Simulation summary

formula  symmetry  case  theory  result
U2C2Se  C2/c  -  r2SCAN+rVV10  K0 92 GPa
Sc2SiO5  C2/c, No. 15  -  HSE06 hybrid DFT  theoretical band gap Eg 6.51 eV
Nb4WSi3  I4/mcm  (310) surface  r2SCAN meta-GGA  workfunction 4.13 eV
NbRhSi  Pnma, No. 62  -  r2SCAN+rVV10  K0 244 GPa
(0001)-oriented SrNi2(AsO4)2 surface  R-3, No. 148  -  r2SCAN+U  adsorption energy of atomic hydrogen on a surface anion 0.77 eV
Pd2AuH2  I4/mmm, No. 139  -  r2SCAN meta-GGA  density 12.65 g cm⁻³; energy relative to competing phases 5 meV/atom; cohesive energy 3.35 eV/atom; density of states at the Fermi level 0.18 per eV per atom
LaNiBiO  P4/nmm  -  GGA-PBEsol  formation energy -1.61 eV/atom
(001)-oriented Nb2W3 surface  I4/mmm, No. 139  -  r2SCAN meta-GGA  γ_surf 3.50 J/m²